Computed values

We ran r²SCAN on an O atom (neighbours Zn at 1.84 Å (which has 3 O), Ga at 1.85 Å (4 O), Zn at 1.89 Å (3 O); 2.8 Å from the defect) at an O vacancy (charge +2; the missing O was bonded to 1 In and 3 Zn; nearest metals In at 2.2 Å, Zn at 2.3 Å, Zn at 2.4 Å, Zn at 2.5 Å and Ga at 3.6 Å) in amorphous InGaZnO4 of low density (5.24 g/cm³) (remark: not checked against measurements; a learned potential made the glass; includes a lasting rearrangement of the glass; without the cell's charged background, about 0.2 eV higher per unit of positive charge; with the core hole its sign may differ) and found that its initial-state chemical shift of the O 1s binding energy from its mean in the defect-free film is 0.19 eV and its initial-state O 1s core-level binding energy shift relative to the same atom in the defect-free structure is 0.69 eV.